Within GGA-PBEsol, Hf3Zr2SnO2 (C2, No. 5) is found to have a mean distance from Zr to its 2 nearest neighbours of 2.213 Å and a mean distance from Sn to its 2 nearest neighbours of 2.763 Å.